Computed values

Within PBEsol at r²SCAN's lattice, fluorine replacing oxygen neighboring a nitrogen vacancy in sinoite (disilicon dinitride oxide) (defect charge -1, C1 point symmetry) is found to have a bond length F-Si (at the defect) of 1.691 Å.